First-principles data

1. monoclinic MoReS2Se2 (Cm, no. 8): LDA+SOC density of states within about 0.2 eV of the Fermi level 0.422 states/eV per atom